Computed values

Crystal, Symmetry, System, experiment, Functional, Remark, Result
TiHf2C3, "I4/mmm, no. 139", "(001) surface, 13.5 Å thick", -, r2SCAN, -, nearest-neighbor distance averaged over all atoms 2.191 Å; height difference between the highest and lowest nuclei in the film 11.23 Å; smallest interatomic separation 2.153 Å
PtSe2, -, sheet, -, PBE, -, E_vac − E_CBM 4.4 eV
In4TeSeS2, "Cm, no. 8", "isolated sheet, 2L", -, r²SCAN+D3(BJ), doubtful, E_vac − E_CBM 4.1 eV
Hf6NbVN8, P2/m, -, -, PBE, doubtful: it includes the strain energy of another functional's geometry, ΔH_mix relative to Hf3VN4 (R-3m) and Hf3NbN4 (R-3m) 1.962 meV/atom
Ga4InSb5, "R3m, no. 160", -, -, PBE+D3, doubtful: it includes the strain energy of another functional's geometry, formation energy from the elements -0.1 eV/atom
SnHfSe4, -, isolated sheet, -, PBEsol, -, work function Φ 5.8 eV
MoTaS4, -, isolated sheet, -, optB86b-vdW, -, work function Φ 6.1 eV
GaInP2, "P3m1, no. 156", "(11-20) surface, 4.0 Å thick", "bulk Ga0.5In0.5P (alloy, F-43m): band gap 1.9 eV (298 K, direct, random alloy (disordered Ga/In))", HSE06@PBE, -, computed E_g^dir 2.639 eV